First-principles data

r2SCAN predicts that rhombohedral Ba2CaZn3O3S3 (R3, no. 146) has a computed energy band gap of 3.01 eV.